Simulation summary

Q: What does RPBE//rev-vdW-DF2 give for cyclo[C(CC)CHCHCHCH] adsorbed on Al/Ru-terminated RuAl(110) (remark: the same calculation in rev-vdW-DF2 missed its lab check)?
A: The ΔEf [CH₄(g)/H₂(g) reference] is 9.67 eV.

Task: estimate the HISS result for a C vacancy near the interface of nitrided SiO2 on the polar faces of 4H-SiC (0.8 Å into the 4H-SiC from interface 2, the C face, (000-1), of 4H-SiC against nitrided SiO2, at a site bonded to 1 O + 3 Si, Fermi level at the VBM of 4H-SiC, against graphite) (remark: one site in one model; the defect moves or rebonds away from this site; not checked against measurements).
Answer: ΔEf, charge state +2 -1.60 eV

Q: What does hybrid DFT (HSE06) give for interstitial Cl in amorphous In-Ga-O with an In/Ga atomic ratio of 1/1 (site where it relaxes to chloride at q = -1, with Cl–In bonds of 2.43 and 2.95 Å, Fermi level at the CBM, referenced to ½Cl₂) (remark: a learned potential made the glass; not checked against measurements; one site in one model)?
A: The ΔEf (charge -1) is -0.64 eV.

Task: estimate the optB88-vdW//rev-vdW-DF2 result for AlClI3 adsorbed on Al-terminated D023-ZrAl3(110) (remark: the same calculation in rev-vdW-DF2 missed its lab check; some starts fell apart, so it may be short-lived).
Answer: ΔE_form (ref. Al(s), HCl(g), HI(g), H₂(g)) -6.39 eV

Q: What does rev-vdW-DF2 give for Al(CH₃) adsorbed on Al/Ni-terminated NiAl(110) precovered with 5.3 Al(CH₃) per nm² (periodic surface cell of 0.94 square nanometres) (remark: this method missed its lab check on clean surfaces)?
A: The formation energy, ΔE_form, using solid Al, CH₄ gas and H₂ gas as references is -0.36 eV and the ΔE_ads relative to the clean surface (positive = weaker adsorption) is -0.05 eV.

Q: What does DFT (r2SCAN) give for nitrogen on the oxygen site near the interface of a-HfO₂ on a-SiO₂ (1.3 Å into the amorphous HfO2 from interface 1, at a site bonded to 3 Hf, Fermi level at the VBM of amorphous HfO2, against N2 molecules and O2 molecules) (remark: one site in one model; includes a wider rearrangement of the stack; not converged with the cell's size; an unsure charge correction; not checked against measurements)?
A: The ΔEf, charge state +5 is -0.04 eV.

Task: estimate the DFT (r2SCAN) result for an interstitial H atom near the interface of a SiO₂ layer on Si(111) (9.0 Å within the Si at interface 2, 2 Si bonding partners in the +1 state and 1 Si in the -1 state, EF = VBM(Si), H₂ molecule as reference) (remark: one site in one model; not checked against measurements).
Answer: ΔEf, charge state +1 1.05 eV, ΔEf, charge state 0 1.65 eV and ΔEf, charge state -1 2.22 eV

Task: estimate the optB88-vdW//rev-vdW-DF2 result for CNH2 adsorbed on Al/Cu-terminated θ-CuAl2(101) (remark: the same calculation in rev-vdW-DF2 missed its lab check).
Answer: formation energy referenced to gas-phase CH₄, NH₃ and H₂ 1.95 eV

Task: estimate the RPBE//rev-vdW-DF2 result for cyclo-CH₂CH₂CH₂CH₂CH adsorbed on Ir(100) (remark: the same calculation in rev-vdW-DF2 missed its lab check).
Answer: ΔEf [CH₄(g)/H₂(g) reference] 4.79 eV

Task: estimate the RPBE//rev-vdW-DF2 result for SiH₃SiHSiH₃/iPr-dad-covered CoSi₂(111) (Si-terminated, 0.7 iPr-dad/nm²) (1.49 nm² cell, iPr-dad: 1,4-diisopropyl-1,4-diazabutadiene) (remark: the same calculation in rev-vdW-DF2 missed its lab check on clean surfaces; a pose with a barely broken bond is lower; an adsorbed state may be short-lived).
Answer: ΔEf [SiH₄(g)/H₂(g) reference] -0.08 eV

Q: What does HISS give for interstitial H near the interface of amorphous HfO2 on amorphous Al2O3 (5.8 Å into the amorphous HfO2 from interface 1, bonded to 1 O at charge +1, bonded to 3 Hf at charge -1, Fermi level at the VBM of amorphous HfO2, against H2 molecules) (remark: one site in one model; the H stays a proton, with its electrons on the stack's own atoms; not checked against measurements)?
A: The ΔEf, charge state 0 is 1.42 eV.

Task: estimate the HISS result for chlorine interstitial close to the amorphous Al₂O₃/amorphous InGa₃Zn₂O₈ interface (1.3 Å into the amorphous InGa3Zn2O8 from interface 2, bonded to 1 Ga + 1 In + 1 Zn at charge +1, bonded to 1 Ga + 1 Zn at charge -1, Fermi level at the VBM of amorphous InGa3Zn2O8, against Cl2 molecules) (remark: one site in one model; includes a wider rearrangement of the stack; the defect moves or rebonds away from this site; not converged with the cell's size; not checked against measurements).
Answer: ΔEf, charge state +1 -1.41 eV

Q: What does optB88-vdW//rev-vdW-DF2 give for NH₂NH on Ru(0001) + 1.3 chd/nm² precoverage (1.59 nm² cell, chd: 1,3-cyclohexadiene) (remark: the same calculation in rev-vdW-DF2 missed its lab check on clean surfaces; the search may have missed a lower arrangement of the layer)?
A: The ΔEf [NH₃(g)/H₂(g) reference] is 0.32 eV.

Task: estimate the HISS result for hydrogen interstitial close to the amorphous Al₂O₃/amorphous SiO₂ interface (distance to interface 1 = 4.7 Å, in a-SiO₂, CN(O) = 1 at q = +1, CN(Si) = 1 at q = -1, EF - E_VBM(a-Al₂O₃) = 0, μ referenced to H₂ molecules) (remark: one site in one model; not converged with the cell's size; not checked against measurements).
Answer: ΔEf, charge state -1 5.93 eV

Task: estimate the r2SCAN+rVV10//rev-vdW-DF2 result for CH3CHOH adsorbed on Rh(111) precovered with 3.0 PF3 per nm² (1.01 nm² cell) (remark: the same calculation in rev-vdW-DF2 missed its lab check on clean surfaces; the slab's lower magnetic state isn't used).
Answer: formation energy referenced to gas-phase CH₄, H₂O and H₂ 1.14 eV and ΔE_ads relative to the clean surface (positive = weaker adsorption) -0.16 eV

Task: estimate the rev-vdW-DF2 result for SiHCl on Co/Si-terminated CoSi(100) with 13.7 preadsorbed Si atoms per nm² (periodic surface cell of 1.17 square nanometres) (remark: this method missed its lab check on clean surfaces).
Answer: formation energy referenced to gas-phase SiH₄, HCl and H₂ -1.28 eV and ΔE_ads relative to the clean surface (positive = weaker adsorption) 0.52 eV

Task: estimate the HISS result for hydrogen interstitial close to the amorphous La₂O₃/amorphous SiO₂ interface (distance to interface 1 = 4.2 Å, in a-SiO₂, CN(O) = 1 at q = +1, CN(Si) = 1 at q = -1, EF - E_VBM(a-La₂O₃) = 0, μ referenced to H₂ molecules) (remark: one site in one model; not converged with the cell's size; its depth differs with its charge; not checked against measurements).
Answer: ΔEf, charge state +1 -2.60 eV

Task: estimate the RPBE//rev-vdW-DF2 result for Cu(cyclo[CH2CH2CHCHCH2CHCHCH])(hfac) adsorbed on Al/Cu-terminated η2-CuAl(001) (axes b < c < a) (hfac: hexafluoroacetylacetonate) (remark: the same calculation in rev-vdW-DF2 missed its lab check; close to its periodic image, so may depend on the cell's size).
Answer: formation energy E_f with respect to solid copper and gaseous CH₄, H₂O, HF and H₂ 20.03 eV

Task: estimate the r2SCAN+rVV10 result for Mo substituting for Si near the interface of amorphous SiO₂ on single-layer MoS₂ (3.1 Å into the amorphous SiO2 from interface 2, at a site bonded to 4 O, Fermi level at the VBM of monolayer MoS2, against bcc Mo and Si) (remark: one site in one model; not checked against measurements).
Answer: ΔEf, charge state +1 3.69 eV

Q: What does r2SCAN+rVV10//rev-vdW-DF2 give for an adsorbed C atom on the Si-terminated TaSi₂(10-12) surface precovered with 5.9 O atoms/nm² (periodic surface cell of 1.53 square nanometres) (remark: the same calculation in rev-vdW-DF2 missed its lab check on clean surfaces; the surface itself rearranges)?
A: The ΔEf [CH₄(g)/H₂(g) reference] is 1.58 eV and the ΔE_ads relative to the clean surface (positive = weaker adsorption) is -0.51 eV.

Task: estimate the HISS result for a Ge monovacancy in the vicinity of the Si₀.₅Ge₀.₅(001)/SiO₂ interface with Si₀.₅Ge₀.₅ epitaxially strained to Si (d = 4.9 Å into Si₀.₅Ge₀.₅, interface 2, 2 Ge + 2 Si neighbours bonded to the site, EF at VBM of Si₀.₅Ge₀.₅, Ge reference) (remark: one site in one model; not converged with the cell's size; not checked against measurements).
Answer: ΔEf, charge state +1 3.90 eV and ΔEf, charge state -1 4.28 eV

Q: What does HISS give for amorphous indium gallium zinc oxide (In:Ga:Zn = 1:3:2 in atomic ratio) with interstitial hydrogen (averaged across sites, EF at the CBM, relative to half the H₂ energy) (remark: a learned potential made the glass; not checked against measurements)?
A: The ΔEf (charge +1) is 0.02 eV.

Q: What does HISS give for interstitial O near the interface of Al2O3 on Si(001) (5.2 Å into the amorphous Al2O3 from interface 2, the lower (001) face of Si against Al2O3, bonded to 2 Al + 1 O at charge 0, bonded to 3 Al at charge -2, Fermi level at the VBM of Si, against O2 molecules) (remark: one site in one model; not checked against measurements)?
A: The ΔEf, charge state 0 is 0.29 eV.

Q: What does HISS give for a near-interfacial As vacancy in the HfO₂/GaAs(001) heterostructure (Ga-terminated substrate) (1.8 Å into the GaAs from interface 1, the upper cation-terminated (001) face of GaAs against HfO2, at a site bonded to 4 Ga, Fermi level at the VBM of GaAs, against grey As) (remark: one site in one model; the defect moves or rebonds away from this site; not converged with the cell's size; not checked against measurements)?
A: The ΔEf, charge state -3 is 7.03 eV.